Simulation summary

At the DFT-r2SCAN level, AuNiZn2 in P4/mmm, No. 123 shows a Zn quadrupolar coupling constant CQ (absolute value) of 0.394 MHz and a Zn NQR frequency ν_NQR (highest line) of 0.118 MHz. According to DFT-r2SCAN, F8PbRuTl2 in P2/m, No. 10 has an electron DOS effective mass of 15 m_e, an effective DOS Nc (T = 300 K) of 1.5e+21 cm⁻³, an E(next same-spin CB) − E(lowest CB) of 0.00 eV, a hole eff. mass of 3.8 m_e, a hole density-of-states effective mass of 9.1 m_e and a NV (300 K) of 6.9e+20 cm⁻³. At the DFT-r2SCAN level, Cu5AlGe in P4/mmm shows a hyperbolic bandwidth of 0.00 eV and a mean imaginary part of the interband dielectric function from 800 to 2500 nm of 21. At the DFT-r2SCAN level, YAcCu2Ge2 in P-3m1 shows an electric field gradient (EFG) Vzz at yttrium nuclei of -0.07 ×10²¹ V/m², an EFG asymmetry (Y) of 0.00, an electric field gradient (EFG) Vzz at actinium nuclei of -13.5 ×10²¹ V/m², an EFG asymmetry (Ac) of 0.00, an electric field gradient (EFG) Vzz at copper nuclei of 7.49 ×10²¹ V/m² and an EFG asymmetry (Cu) of 0.00.